Calculated properties

When the (0001) surface of Zr5Sb3 (P63/mcm) is calculated with r²SCAN+rVV10, the surface energy γ is 1.40 J m⁻².

When a (001)-oriented surface of NbTaHf (P4/nmm, tetragonal) is calculated with DFT-r2SCAN, the surface energy γ is 1.45 J m⁻².

When NaGaTiO4 (Pmmn) is calculated with r²SCAN+U, the D_calc is 3.98 g/cm3 and the energy above the convex hull of competing phases is 65 meV/atom.

When SnMgNa2S4 (I-4, tetragonal) is calculated with r²SCAN+rVV10, the ΔHf is -1.16 eV atom⁻¹.

We ran DFT-r2SCAN on Sr3Cd2Sn3 (Cmcm) and found that its D_calc is 5.70 g/cm3, its energy above the convex hull of competing phases is 27 meV/atom, its cohesive energy is 2.79 eV atom⁻¹ and its density of states at the Fermi level is 0.08 per eV per atom.

When Nb5Ta3 (P4/mmm, tetragonal) is calculated with DFT-PBEsol, the ΔHf is 0.00 eV atom⁻¹.

We ran DFT-r2SCAN on a (221)-oriented surface of inverse perovskite PbYb3O and found that its surface energy γ is 1.12 J m⁻².

We ran DFT-r2SCAN on FeMnB3 (Cmcm, orthorhombic) and found that its magnitude of the spin-spiral wave vector q is 518 ° per nm, its spin-spiral wavelength λ is 7 Å and its angular deviation δθ from collinearity for the nearest twisted spin pair in the magnetic spiral is 76 °.

We ran DFT-r2SCAN on a (010)-oriented surface of Ti3C2N (Immm, orthorhombic) and found that its work function is 3.69 eV.

We ran PBE0 on Nb3InO9 (P2_1/m, monoclinic) and found that its Eg (PBE0) is 4.77 eV.

When Cu2Sr4O7 (P2_1/c, monoclinic) is calculated with r²SCAN+rVV10, the ΔHf is -2.26 eV atom⁻¹.

We ran r²SCANh on Ga5CuO8 (F-43m, cubic) and found that its D_calc is 6.29 g/cm3 and its energy above the convex hull of competing phases is 83 meV/atom.

When Ga2BaSiS6 (P1, triclinic) is calculated with HSE06+D3, the magnetic moment per atom is 0.00 μ_B/atom.

We ran DFT-r2SCAN on Ta9VO25 (I-4) and found that its magnetic moment per atom is 0.00 μ_B/atom.

When α-TiNBr (Pmmn, orthorhombic) is calculated with r²SCAN+rVV10, the D_calc is 4.30 g/cm3, the energy above the convex hull of competing phases is -47 meV/atom and the cohesive energy is 5.37 eV atom⁻¹.

We ran DFT-r2SCAN on a (11-20)-oriented surface of Zr5BSb3 (P6_3/mcm, hexagonal) and found that its work function is 4.15 eV.